Calculated properties

the reaction cyclo[C(CH2CH3)CH2CHCHCHCH]* → PhEt* + H* on Mo(110), PhEt: ethylbenzene
functional: harmonic transition-state theory on rev-vdW-DF2
remark: this method missed its lab check on barriers
log10(k1/s⁻¹), forward step, T = 200 °C: 13.0
log10(k1/s⁻¹), forward step, T = 300 °C: 13.1
log10(k1/s⁻¹), forward step, T = 400 °C: 13.1
log10 of the reverse rate constant in s⁻¹ at 300 °C, per site at unit coverages: 3.8

dissociation step N2(a) → 2 N(a) over Ru(0001) with an adlayer of 5.9 NH per nm², 1.02 nm² cell
functional: harmonic transition-state theory on r2SCAN+rVV10//rev-vdW-DF2
remark: the same calculation in rev-vdW-DF2 missed its lab check on clean surfaces' barriers; the barrier may be too high, as the path starts above the reactants' lowest state
log10(k1/s⁻¹), forward step, T = 200 °C: -9.6
log10(k1/s⁻¹), forward step, T = 300 °C: -5.9
log10(k1/s⁻¹), forward step, T = 400 °C: -3.2
log10 of the reverse rate constant in s⁻¹ at 300 °C, per site at unit coverages: -10.2
log10 of the reactive sticking coefficient at 300 °C, neglecting site blocking by the layer: -13.6